Computed values

Q: What does RPBE give for InAlPAs (P3m1, #156)?
A: The volume is 26 Å³/atom.

Task: estimate the GGA-PBE result for Ti$_{4}$H$_{5}$ (P$\bar{4}$2m, #111) ((001) biaxial strain, ε = +1.5%).
Answer: strain normal to the (001) plane -1.791 %

Q: What does PET-OMat-S (machine-learned potential) give for LaAl4 (I4/mmm) (on the lattice of SrAl4)?
A: The lowest optical phonon at the zone centre (negative if imaginary) is 89.24 cm⁻¹.

Q: What does DFT-LDA give for Re$_{3}$B (Cmcm, #63) ((001) biaxial strain, ε$_{∥}$ = -2.25%, ε$_{⊥}$ = 0)?
A: The density of states within about 0.2 eV of the Fermi level is 0.536 states/eV per atom, the energy relative to the unstrained cell is 38.55 meV/atom and the mean in-plane stress, positive in tension is -23.78 GPa.

Q: What does HSEsol give for BiSbS$_{3}$ (C2/m, #12)?
A: The theoretical smallest direct gap is 1.032 eV.

Task: estimate the GGA-PBE result for Mg$_{2}$MnGaAl$_{2}$ (C2/m, #12).
Answer: magnetic moment 0.0 μB/atom

Task: estimate the r²SCAN result for Ti$_{2}$PtPdSi$_{2}$ (Pmn2$_{1}$, #31) (uniaxially strained by -1.2% along [001]).
Answer: energy relative to the unstrained cell 1.969 meV/atom and uniaxial stress, positive in tension -3.489 GPa

In the lab, Ga0.25Al0.75As (alloy, F-43m) shows a smallest direct gap of 2.42 eV (300 K, Schottky barrier photoresponse).
Task: estimate the PBE0@PBE result for GaAl3As4 (Cc).
Answer: theoretical smallest direct gap 2.706 eV